DFT results

crystal  symmetry  system  method  remark  highest optical phonon frequency at Γ [cm^-1]
Cu8Ga intermetallic  I4/mmm  -  SevenNet-0 (machine-learned potential)  without LO-TO splitting  188
Pt4NiAl2Ge3 (platinum nickel aluminum germanide)  Amm2  -  PBEsol  without LO-TO splitting  343
Ga2AlAs3 (gallium aluminum arsenide)  I-4m2  -1.2% (001) biaxial strain  GFN1-xTB (tight binding)  without LO-TO splitting  343
gamma-ZrH  -  +1.6% (001) biaxial strain  LDA  without LO-TO splitting  1347
CuCo2Al3  I4/mmm  -  PBEsol  without LO-TO splitting  376
Cs2BaCd2Te4 (cesium barium cadmium telluride)  C2/m  -  SevenNet-0 (machine-learned potential)  without LO-TO splitting  139
C2H12F6N6Ti  C2/m  -  PET-OMat-S+D3(BJ) (machine-learned potential)  without LO-TO splitting  3472
Ba2RhAu intermetallic  R3m  -  PET-OMat-S (machine-learned potential)  without LO-TO splitting  154
Cs2SnF6 (cesium tin fluoride)  Fm-3m  -  r2SCAN  without LO-TO splitting  559
Sn2Cd2Se3Te  C2/m  -  PBEsol  without LO-TO splitting  145
ZnCd5SSe5  P3m1  -  SevenNet-0 (machine-learned potential)  without LO-TO splitting  254
GeSiO4  F-43m  -  PBEsol  without LO-TO splitting  1140
HfPdNiAl intermetallic  F-43m  -  MACE-MPA-0 (machine-learned potential)  without LO-TO splitting  248
CrSn2 intermetallic  P6_222  -  PET-OMat-S (machine-learned potential)  without LO-TO splitting  146
InAg2SnBi intermetallic  C2/m  -  MACE-MPA-0 (machine-learned potential)  without LO-TO splitting  135
Al3Ga5N4P4  R3m  -  SevenNet-0 (machine-learned potential)  without LO-TO splitting  625
Rb2Ag2HfTe4 (rubidium silver hafnium telluride)  C2/m  -  PET-OMat-S (machine-learned potential)  without LO-TO splitting  136
TiCoSi (titanium cobalt silicide)  F-43m  -  SevenNet-l3i5 (machine-learned potential)  without LO-TO splitting  315
Au3Ga  Immm  -  MACE-MPA-0 (machine-learned potential)  doubtful: it relaxed to a cell whose proportions differ from the given one's by over 8%; without LO-TO splitting  141
Cu3NS4  I-42m  -  PET-OMat-S (machine-learned potential)  without LO-TO splitting  368
BaSrLiRuO6  F-43m  -  HSE06  without LO-TO splitting  768
Ga2B4As3Sb3  P3m1  -  PBEsol  without LO-TO splitting  650
Hf5Mn4Ru  P4/mmm  -  MACE-MPA-0 (machine-learned potential)  without LO-TO splitting  222
Ni5Co2SiGe3  P3m1  -  MACE-MPA-0 (machine-learned potential)  without LO-TO splitting  350
Nb3TiC2Sn2  P3m1  -  PET-OMAD-S (machine-learned potential)  without LO-TO splitting  632
MoPt5Cu4 intermetallic  P4/mmm  -  SevenNet-0 (machine-learned potential)  without LO-TO splitting  195
YFeO3 (yttrium iron oxide)  P4mm  -  MACE-MPA-0 (machine-learned potential)  not the ground state; without LO-TO splitting  609
BaCuTe2 (barium copper telluride)  P4/nmm  -  PET-MAD-S 1.6 (machine-learned potential)  without LO-TO splitting  188
B2 AuTi  Pm-3m  -  EAM (force field)  without LO-TO splitting  183
TiFe2Al intermetallic  P4/mmm  -2.25% (100) biaxial strain  vdW-DF2  without LO-TO splitting  372
V3Mo5 intermetallic  P4/mmm  -  PET-OMat-S (machine-learned potential)  without LO-TO splitting  294
HgBa2Se2F2  P-4m2  -  PBEsol  without LO-TO splitting  267